Computed values

HSE06+D3(BJ) predicts that monoclinic hafnium oxide (001) [P21/c] (t_film = 7.9 Å) has a VBM depth below vacuum of 8.21 eV.

PBE gives ordered Ge0.5Si0.5O2 (001) [P-421m] (t_film = 5.6 Å) a VBM depth below vacuum of 8.01 eV.

PBEsol gives the (001) surface of Ge4Si [C2/m] (8.5 Å film, hydrogen-capped) a VBM depth below vacuum of 4.80 eV.

HSE06 predicts that lanthanum yttrium oxide (001) [C2/m] (t_film = 17.2 Å) has a VBM depth below vacuum of 5.85 eV.

PBE+D3(BJ) gives a sheet of PtPBr [P3m1] (1 layer) (remark: doubtful) a VBM depth below vacuum of 5.86 eV.

rev-vdW-DF2 predicts that a sheet of HfSn2SSe5 [Cm] (1L) (remark: doubtful) has a VBM depth below vacuum of 6.05 eV.

PW91 gives R8 silicon (10-10) [R-3] (H-capped slab of thickness 3.4 Å) a VBM depth below vacuum of 5.49 eV.

HSE06@PBE gives a (0001) film of GaAlO3 (about 9 Å thick) a VBM depth below vacuum of 7.88 eV.

PBEsol gives ordered InTe0.5S0.5 (100) [Pmn21] (t_film = 6.3 Å) a VBM depth below vacuum of 4.98 eV.

r²SCAN+D3(BJ) gives a sheet of BiSb3Se2Te4 [Cm] (1L) a VBM depth below vacuum of 5.16 eV.

PW91 gives hafnium silicate (010) [Cmmm] (t_film = 13.0 Å) a VBM depth below vacuum of 7.27 eV.

PBE predicts that ordered Sc0.5Ga0.5N (11-20) [P3m1] (t_film = 10.1 Å) has a VBM depth below vacuum of 4.06 eV.